Q: What does PW6B95-D3(BJ)//ωB97X-D3(BJ) give for the abstraction reaction RhF6 + H → RhF5 + HF in the gas phase (remark: the same calculation in ωB97M-V missed its lab check on transition metals' reaction enthalpies)?
A: The reaction enthalpy at 298 K is -387.6 kJ/mol.

Task: estimate the r²SCAN+rVV10//PBE0-D3(BJ) result for the gas-phase reaction CH3CH(OH)CH2NCH2 → CH2CHCH2NCH2 + H2O (remark: not checked against measurements).
Answer: reaction enthalpy at 298 K 79.2 kJ/mol

Q: What does ωB97M-V//ωB97X-D3(BJ) give for vapor-phase SiF2 insertion into a bond of CuCl producing Cu(SiClF2) (remark: this method missed its lab check on transition metals' reaction enthalpies)?
A: The reaction enthalpy at 298 K is -165.4 kJ/mol, the Gibbs energy of reaction at 100 °C and 1 bar is -110.0 kJ/mol, the Gibbs energy of reaction at 200 °C and 1 bar is -95.1 kJ/mol, the Gibbs energy of reaction at 300 °C and 1 bar is -80.3 kJ/mol and the Gibbs energy of reaction at 400 °C and 1 bar is -65.7 kJ/mol.

Task: estimate the r²SCAN-D4//ωB97X-D3(BJ) result for the gas-phase reaction Si(CH3)3(OCH3) + SiF(OSiH3)3 → SiF(CH3)3 + Si(OCH3)(OSiH3)3 (second reactant: a molecular model of a fluoride; surface modeled: silica) (remark: not checked against measurements).
Answer: reaction enthalpy at 298 K -13.3 kJ/mol

Q: What does ωB97M(2)//PBE0-D3(BJ) give for the gas-phase reaction CF3CHO → CF3CO + H (remark: not checked against measurements)?
A: The reaction enthalpy at 298 K is 384.6 kJ/mol.

Q: What does PBE0-D3(BJ) give for the gas-phase reaction BH2(vinyl) → BH + C2H4 (remark: not checked against measurements)?
A: The reaction enthalpy at 298 K is 398.2 kJ/mol and the reaction entropy at 298 K and 1 bar is 126 J/(mol K).

Q: What does r²SCAN-D4//ωB97X-D3(BJ) give for the gas-phase abstraction Ir(MeCp)(chd) + OH → Ir(cyclo[CH2CHCHCHCHCH])(MeCp) + H2O (chd: 1,3-cyclohexadiene) (remark: the same calculation in ωB97M-V missed its lab check on transition metals' reaction enthalpies)?
A: The reaction enthalpy at 298 K is -125.9 kJ/mol.

Q: What does ωB97M(2)//PBE0-D3(BJ) give for the gas-phase reaction Zr(NMe2)3(NEt2) → Zr(NHEt)(NMe2)3 + C2H4 (remark: not checked against measurements)?
A: The reaction enthalpy at 298 K is 85.8 kJ/mol.

Task: estimate the CCSD(T)//PBE0-D3(BJ) result for the gas-phase reaction Rh(CH2CHCH2)(CO)2 → Rh(CH2CHCH2)(CO) + CO (remark: not checked against measurements).
Answer: reaction enthalpy at 298 K 184.4 kJ/mol

Q: What does PW6B95-D3(BJ)//ωB97X-D3(BJ) give for the gas-phase oxidative addition IrCp(CO) + HCl → IrHCpCl(CO) (remark: the same calculation in ωB97M-V missed its lab check on transition metals' reaction enthalpies; strong spin-orbit coupling is left out)?
A: The reaction enthalpy at 298 K is -228.5 kJ/mol.

Task: estimate the PW6B95-D3(BJ)//ωB97X-D3(BJ) result for the gas-phase abstraction HfCl4 + SiH3 → HfCl3 + SiH3Cl (remark: the same calculation in ωB97M-V missed its lab check on transition metals' reaction enthalpies; strong spin-orbit coupling is left out).
Answer: reaction enthalpy at 298 K 44.1 kJ/mol

Task: estimate the CCSD(T)//PBE0-D3(BJ) result for the gas-phase reaction Si(NiPr2)(OMe)3 → SiH(OMe)3 + iPrN=CMe2 (remark: not checked against measurements).
Answer: reaction enthalpy at 298 K 139.1 kJ/mol

Q: What does CCSD(T)//ωB97X-D3(BJ) give for vapor-phase SiH2 insertion into a bond of RhH(CO)4 producing Rh(SiH3)(CO)4 (remark: the same calculation in ωB97M-V missed its lab check on transition metals' reaction enthalpies)?
A: The reaction enthalpy at 298 K is -269.4 kJ/mol.

Task: estimate the ωB97M-V//PBE0-D3(BJ) result for the gas-phase reaction GaEt3 + H2O → GaEt2(OH) + C2H6 (remark: not checked against measurements).
Answer: reaction enthalpy at 298 K -88.5 kJ/mol, Gibbs energy of reaction at 298 K and 1 bar -90 kJ/mol, Gibbs energy of reaction at 500 K and 1 bar -92 kJ/mol and Gibbs energy of reaction at 700 K and 1 bar -94 kJ/mol

Q: What does ωB97M-V//PBE0-D3(BJ) give for the gas-phase reaction Si(CH3)3(N(C(CH3)(NCH3))(CH3)) → Si(CH3)3(NC(CH3)(NCH3)) + CH3 (remark: not checked against measurements; a species has a lower, rearranged form)?
A: The reaction enthalpy at 298 K is 337.9 kJ/mol.

Q: What does RPBE//PBE0-D3(BJ) give for the gas-phase reaction Al(hfac)(CH3)2 → Al(hfac)(CH3) + CH3 (hfac: hexafluoroacetylacetonate) (remark: not checked against measurements)?
A: The reaction enthalpy at 298 K is 233.9 kJ/mol.